Simulation summary

Within r2SCAN+rVV10, a surface O atom (bonded to H and Si, and to Hf of the adsorbate; level with the adsorbate-free surface's top heavy atom) beside the adsorbed product of the step O-Hf(C5H5)(NMe2)2* → O-Hf(C5H5)(NMeCH2)* + HNMe2 (earlier: HfCp(NMe2)3 binds at O-H and loses NMe2 as HNMe2) on α-cristobalite SiO2(101) slab with single (Q3) silanols at a coverage of 4.9 nm⁻² (coverage 0.61 per nm²) (remark: the product may have lower forms) is found to have an internuclear distance of the oxygen-hydrogen bond of 0.97 Å, an internuclear distance of the oxygen-silicon bond of 1.68 Å and a d(O–Hf_ads) of 2.35 Å.

A surface O atom (bonded to H and 2 Hf, and to Hf of the adsorbate; donating an H bond to O; 2.5 Å below the adsorbate-free surface's top heavy atom) beside intact adsorbed HfF4 on non-crystalline HfO2 carrying 6.7 OH per nm² of surface (coverage 0.84 per nm²) was studied in r2SCAN+rVV10 (remark: one small patch, and a learned potential made the glass), where its internuclear distance of the oxygen-hydrogen bond equals 1.03 Å, its shortest O-Hf bond distance equals 2.11 Å, its longest O-Hf bond distance equals 2.33 Å, its d(O–Hf_ads) equals 2.34 Å and its length of the hydrogen bond donated to oxygen, measured between H and the acceptor equals 1.45 Å.

Within r2SCAN+rVV10, a surface O atom (bonded to H, and to Si of the adsorbate; donating an H bond to O; 0.1 Å below the adsorbate-free surface's top heavy atom) beside reacted SiBr4 (split into Br3HOSi (with OH from the slab, with no bond to the surface) and Br (on Al)) on amorphous Al2O3 with 7.2 OH per nm² (coverage 0.90 per nm²) (remark: one small patch, and a learned potential made the glass; the surface is metastable, as it has a lower form; other products may be lower) is found to have an internuclear distance of the oxygen-hydrogen bond of 1.00 Å, a d(O–Si_ads) of 1.59 Å and a length of the hydrogen bond donated to oxygen, measured between H and the acceptor of 1.65 Å.